Simulation summary

Calculations on the gas-phase dissociative electron attachment e⁻ + SiFBr → SiF⁻ + Br with r2SCAN-D4//ωB97X-D3(BJ) (remark: not checked against measurements) yield a 0 K thermochemical threshold energy of 2.95 eV.
With ωB97M-V//ωB97X-D3(BJ), we obtain for the unimolecular decomposition of the isolated NH2OH cation to NH2 + OH⁺ (parent molecule: hydroxylamine) (remark: not checked against measurements) an E_diss at 0 K of 6.59 eV.
With r2SCAN ΔSCF, we obtain for an O atom (neighbours Ga at 1.83 Å (which has 3 O), In at 2.06 Å (6 O), In at 2.13 Å (5 O); 2.73 Å from the defect) at an O vacancy holding two H (charge 0; as two H on metals; the missing O was bonded to 1 In, 1 Ga and 1 Zn; nearest metals Ga at 2.0 Å, Zn at 2.2 Å, In at 2.2 Å, Ga at 3.0 Å and Zn at 3.7 Å) in InGaZnO4 (amorphous, low density, 4.75 g/cm³) (remark: not checked against measurements; a learned potential made the glass) an EB(O 1s) − ⟨EB(O 1s, defect-free film)⟩ of -0.40 eV.
Calculations on the O-decorated (11-22)[1-100] symmetric tilt grain boundary in hcp Ru (solute in interstitial positions, 4.23 per nm² of boundary area) with LAK + Landauer transport (remark: the same calculation in r2SCAN missed its lab check on pure metals' clean boundaries; may not be converged) yield an increase in resistance-area product over the clean boundary of 0.23 fΩ m², a resistance–area product (RA) of 0.624 fΩ m², a mean electron reflectance of 51.2 % and an area-normalised Landauer conductance, G/A of 0.8207 ×10¹⁵ S/m².